First-principles data

* O7SSrTa in R-3m, No. 166: r2SCAN (remark: the magnetic order is undecided) net magnetic moment μ 0.10 μ_B/atom
* cubic spinel germanium nitride: the learned potential PET-MAD, at its own relaxed structure and not DFT's V0 (MLIP-relaxed structure) 9.87 A^3/atom, E_f (MLIP energies, MLIP-relaxed geometries) -0.043 eV per atom, ΔE_MLIP vs. competing phases (all phases MLIP-relaxed) 113 meV/atom; vs measured: Ge3N4 (phase not stated): formation enthalpy = -15.1 kcal/mol, or -0.0935 eV/atom (298 K)
* CoPd2Se2 in Ibam, No. 72: PBEsol average volume per atom 15.3 A^3/atom
* AlSi3 in Imma, No. 74: r2SCAN average volume per atom 19.2 A^3/atom